Compound	Symmetry	System	Theory	Remark	Result
4H-silicon carbide	P63mc, no. 186	S_{C} defect, polytype 4H, site C_h, charge state 0, N_def = 1E20 cm^-3	PBEsol (partly with r2SCAN force constants) + T-matrix and Boltzmann transport	the same calculation in r2SCAN missed its lab check; from a small supercell, whose images affect the defect strongly	mean defect-induced phonon scattering rate at 2 THz 0.22 ns⁻¹; mean defect-induced phonon scattering rate at 3 THz 1.3 ns⁻¹; mean defect-induced phonon scattering rate at 4 THz 6.1 ns⁻¹; mean defect-induced phonon scattering rate at 6 THz 120 ns⁻¹; mean defect-induced phonon scattering rate at 8 THz 130 ns⁻¹; mean defect-induced phonon scattering rate at 12 THz 85 ns⁻¹
wurtzite zinc(II) oxide	P63mc, no. 186	Sc_{Zn} defect, defects of charge +1 at 1 × 10²⁰ cm⁻³, no scattering by free electrons or holes	PBEsol (partly with r2SCAN force constants) + T-matrix and Boltzmann transport	the same calculation in r2SCAN missed its lab check on dopants that give free carriers; the defect's scattering is probably a little low; the longest shear waves are probably too slow	mean defect-induced phonon scattering rate at 0.5 THz 0.036 ns⁻¹; mean defect-induced phonon scattering rate at 1 THz 0.36 ns⁻¹
alpha-gallium(III) oxide	-	Na_{Ga} defect, defects of charge -2 at 1 × 10²⁰ cm⁻³, no scattering by free electrons or holes	PBEsol (partly with r2SCAN force constants) + T-matrix and Boltzmann transport	the same calculation in r2SCAN missed its lab check on dopants that give free carriers; the defect's scattering is probably a little low	mean defect-induced phonon scattering rate at 1.5 THz 0.78 ns⁻¹; mean defect-induced phonon scattering rate at 2 THz 2.2 ns⁻¹; mean defect-induced phonon scattering rate at 3 THz 14 ns⁻¹; mean defect-induced phonon scattering rate at 4 THz 47 ns⁻¹; mean defect-induced phonon scattering rate at 6 THz 72 ns⁻¹; mean defect-induced phonon scattering rate at 8 THz 120 ns⁻¹
α-Al2O3	R-3c	P on Al's site, neutral, 1e20 defects/cm³	r2SCAN + T-matrix and Boltzmann transport	this method missed its lab check	mean defect-induced phonon scattering rate at 2 THz 0.56 ns⁻¹; mean defect-induced phonon scattering rate at 3 THz 3.3 ns⁻¹; mean defect-induced phonon scattering rate at 4 THz 14 ns⁻¹; mean defect-induced phonon scattering rate at 6 THz 170 ns⁻¹; mean defect-induced phonon scattering rate at 8 THz 160 ns⁻¹; mean defect-induced phonon scattering rate at 12 THz 150 ns⁻¹
zinc-blende boron phosphide	F-43m, no. 216	Sb_{P} defect, neutral charge state, defect density 1×10²⁰ cm⁻³	r2SCAN + T-matrix and Boltzmann transport	this method missed its lab check	mean defect-induced phonon scattering rate at 1.5 THz 0.36 ns⁻¹; mean defect-induced phonon scattering rate at 2 THz 1.4 ns⁻¹; mean defect-induced phonon scattering rate at 3 THz 14 ns⁻¹; mean defect-induced phonon scattering rate at 4 THz 200 ns⁻¹; mean defect-induced phonon scattering rate at 6 THz 120 ns⁻¹; mean defect-induced phonon scattering rate at 8 THz 82 ns⁻¹
rock-salt magnesia	-	N_{O} defect, defects of charge -1 at 1 × 10²⁰ cm⁻³, no scattering by free electrons or holes	HSE06 (partly with r2SCAN force constants) + T-matrix and Boltzmann transport	the same calculation in r2SCAN missed its lab check on dopants that give free carriers; the defect's scattering is probably a little low	mean defect-induced phonon scattering rate at 2 THz 0.0051 ns⁻¹; mean defect-induced phonon scattering rate at 3 THz 0.10 ns⁻¹; mean defect-induced phonon scattering rate at 4 THz 0.62 ns⁻¹; mean defect-induced phonon scattering rate at 6 THz 6.2 ns⁻¹; mean defect-induced phonon scattering rate at 8 THz 34 ns⁻¹; mean defect-induced phonon scattering rate at 12 THz 67 ns⁻¹